Task: estimate the r2SCAN+rVV10 result for the reaction Mo(C6H6)2 → Mo(C6H6)* + C6H6 on methylated amorphous SiO2 with 2.8 × 10¹⁴ Si-CH3/cm² and 1.4 × 10¹⁴ OH/cm² (SiOCH model) (1.45 nm² supercell) (remark: this method missed its lab check on barriers; a lower path may exist; a structure isn't fully relaxed; from a constrained structure, not a true saddle; one patch of a glass that a learned potential made; the slab may have a lower form).
Answer: transition-state energy (relative to the separated reactants) 0.72 eV

Q: What does DD-r2SCAN give for P at the O position in InGaZnO4 [P2/m] (ordered cations, ground-state configuration in each charge state) (remark: not checked against measurements)?
A: The relaxation volume (charge +1, Fermi level at the valence band top) is 17.6 Å³, the relaxation volume (charge +1, Fermi level at the conduction band bottom) is 21.3 Å³, the slope of the formation energy with tensile biaxial strain in the (001) plane (charge +1, Fermi level at the valence band top) is 1 meV/% and the slope of the formation energy with tensile strain under uniaxial stress along [100] (charge +1, Fermi level at the valence band top) is -6 meV/%.